DFT results

Compound  System  Functional  Remark  Result
a-InGaZnO (In:Ga:Zn = 2:1:3)  O atom (bonded to 2 In and 2 Zn; 2.84 Å from the defect) at an O vacancy holding two H (charge +2; as one H on metal and a hydroxyl; the missing O was bonded to 4 In; nearest metals In at 2.2 Å, In at 2.2 Å, In at 2.5 Å, Zn at 3.0 Å and In at 3.1 Å)  DFT (r2SCAN)  such values missed their lab check; a learned potential made the glass; includes a lasting rearrangement of the glass  quadrupole coupling C_Q of ¹⁷O 1.82 MHz; field-gradient asymmetry η 0.89
amorphous Ga-Zn mixed oxide with a molar Ga-to-Zn ratio of 1:1  O atom (bonded to 2 Ga and 1 Zn; 3.11 Å from the defect) at interstitial H (charge +1; as a hydroxyl; nearest metals Zn at 2.4 Å, Zn at 2.4 Å, Zn at 2.6 Å, Ga at 2.7 Å and Zn at 2.7 Å)  HSE06 on r2SCAN geometries  such values missed their lab check; a learned potential made the glass; includes a lasting rearrangement of the glass; the sign means little, as η is near 1  quadrupole coupling C_Q of ¹⁷O 5.65 MHz
amorphous In-Ga mixed oxide with a molar In-to-Ga ratio of 1:2  O atom (bonded to 1 In and 2 Ga at 1.82 to 2.17 Å), defect-free, quenched sample 3  DFT (r2SCAN)  such values missed their lab check; a learned potential made the glass  quadrupole coupling C_Q of ¹⁷O 4.35 MHz; field-gradient asymmetry η 0.53
a-InGaZnO$_4$ obtained at a quenching rate of 3 K ps⁻¹  O atom (bonded to 3 In and 1 Zn; 3.89 Å from the defect) at an O vacancy with one H 2.2 Å away (charge -1; as H on metal; the missing O was bonded to 2 Ga and 1 Zn; the metals nearest to the vacant site are Ga at 1.6 Å, Ga at 1.6 Å, Zn at 2.1 Å, Ga at 3.2 Å and Zn at 3.4 Å)  HSE06 on r2SCAN geometries  such values missed their lab check; a learned potential made the glass; metals trap two of the electrons, and in HSE06 such forms are almost never as stable as charge +1  quadrupole coupling C_Q of ¹⁷O 2.56 MHz
amorphous Ga-Zn mixed oxide with a molar Ga-to-Zn ratio of 5:1  O atom (bonded to 3 Ga; 2.93 Å from the defect) at an O vacancy (charge +2; the missing O was bonded to 3 Ga; nearest metals Ga at 1.9 Å, Ga at 2.2 Å, Ga at 2.3 Å, Ga at 3.0 Å and Ga at 3.5 Å)  LAK on r2SCAN geometries  such values missed their lab check; a learned potential made the glass  quadrupole coupling C_Q of ¹⁷O 4.72 MHz
amorphous In-Ga mixed oxide with a molar In-to-Ga ratio of 3:1  O atom (bonded to 4 In at 2.14 to 2.31 Å), defect-free, quenched sample 6  HSE06 on r2SCAN geometries  such values missed their lab check; a learned potential made the glass  quadrupole coupling C_Q of ¹⁷O -3.19 MHz
amorphous Ga-Zn mixed oxide with a molar Ga-to-Zn ratio of 1:5  O atom (bonded to 4 Zn; 2.57 Å from the defect) at an O vacancy holding two H (charge +2; as one H on metal and a hydroxyl; the missing O was bonded to 1 Ga and 3 Zn; nearest metals Ga at 1.7 Å, Zn at 2.1 Å, Zn at 2.1 Å, Zn at 2.3 Å and Zn at 3.4 Å)  HSE06 on r2SCAN geometries  such values missed their lab check; a learned potential made the glass  quadrupole coupling C_Q of ¹⁷O 2.72 MHz
amorphous In-Zn oxide (In:Zn = 1:3)  O atom (bonded to 4 Zn; 3.88 Å from the defect) at an O vacancy holding one H (charge -1; as H on metal; the missing O was bonded to 3 In and 1 Zn; nearest metals In at 1.6 Å, In at 2.0 Å, Zn at 2.3 Å, In at 2.7 Å and In at 3.6 Å)  HSE06 on r2SCAN geometries  such values missed their lab check; a learned potential made the glass; it may ionize in a larger cell; metals trap two of the electrons, and in HSE06 such forms are almost never as stable as charge +1  quadrupole coupling C_Q of ¹⁷O -2.72 MHz
glassy In$_2$O$_3$  O atom (bonded to 4 In; 3.02 Å from the defect) at an O vacancy (charge 0; the missing O was bonded to 3 In; nearest metals In at 1.8 Å, In at 2.0 Å, In at 2.6 Å, In at 3.5 Å and In at 3.8 Å)  DFT (r2SCAN)  such values missed their lab check; a learned potential made the glass; the structure isn't a minimum in HSE06  quadrupole coupling C_Q of ¹⁷O 1.45 MHz; field-gradient asymmetry η 0.49
a-InGaZnO (In:Ga:Zn = 3:1:1)  O atom (bonded to 3 In; 2.87 Å from the defect) at interstitial H (charge +1; as a hydroxyl; nearest metals In at 2.4 Å, Zn at 2.5 Å, Zn at 2.6 Å, In at 2.6 Å and In at 2.6 Å)  LAK on r2SCAN geometries  such values missed their lab check; a learned potential made the glass  quadrupole coupling C_Q of ¹⁷O 4.51 MHz
a-InGaZnO (In:Ga:Zn = 10:1:1)  O atom (bonded to 4 In at 2.15 to 2.26 Å), defect-free, quenched sample 5  DFT (r2SCAN)  such values missed their lab check; a learned potential made the glass  quadrupole coupling C_Q of ¹⁷O -1.37 MHz; field-gradient asymmetry η 0.27
amorphous In-Ga mixed oxide with a molar In-to-Ga ratio of 1:5  O atom (of a hydroxyl; neighbours Ga at 1.86 Å (which has 5 O), In at 2.26 Å (6 O); H at 0.982 Å; 0.98 Å from the defect) at interstitial H (charge +1; as a hydroxyl; nearest metals Ga at 2.3 Å, Ga at 2.5 Å, Ga at 2.7 Å, In at 2.9 Å and In at 3.1 Å)  DFT (r2SCAN)  such values missed their lab check; a learned potential made the glass  quadrupole coupling C_Q of ¹⁷O -5.19 MHz; field-gradient asymmetry η 0.85